Q: What does DFT-HSE06 give for a neutral missing As atom (v(As)) (next to 4 Mg) in CsMg2Cd2As3 (P4mm, tetragonal) (32-atom simulation cell, with respect to the elemental phases) (remark: doubtful: it includes the strain energy of another functional's geometry)?
A: The E_form is 3.54 eV.

Task: estimate the DFT (LDA) result for YFeAl4 (Pmma, orthorhombic).
Answer: DOS near E_F (about ±0.4 eV) 0.502 states/eV per atom

Task: estimate the DFT-r2SCAN result for the YAuAgAl(110) surface (F-43m, cubic) (7.1 Å thick film).
Answer: calculated band gap 0.00 eV

Task: estimate the SCAN+rVV10 result for the GaMoO4F(100) surface (P4/nmm, tetragonal) (16.9 Å thick film).
Answer: valence band maximum below the vacuum level 8.38 eV